Computed values

1. AlN (P6_3mc, hexagonal), Sn_Al at a c-type screw threading dislocation, screw dislocation, b = [0001], line parallel to b, lowest-energy core configuration found, 1 defect per 10.0 Å of dislocation length: r2SCAN (remark: this method missed its lab check in Si) segregation energy to the dislocation for charge state +1, sign chosen so that positive means attraction 1.61 eV, segregation energy to the dislocation for charge state 0, sign chosen so that positive means attraction 3.32 eV, segregation energy to the dislocation for charge state -1, sign chosen so that positive means attraction 4.71 eV
2. Si (Fd-3m, cubic), Rh at an Si lattice site, negative Frank partial (vacancy type),, Burgers vector 1/3⟨111⟩, line along ⟨110⟩, fault plane (111), core structure: 5/7 ring, with every atom fourfold, one defect per 15.4 Å of line: r2SCAN (remark: this method missed its lab check) defect–dislocation interaction energy, attraction counted as positive, Fermi energy 0.15 eV above the valence band edge 1.22 eV, defect–dislocation interaction energy, attraction counted as positive, Fermi energy 0.54 eV above the valence band edge 1.49 eV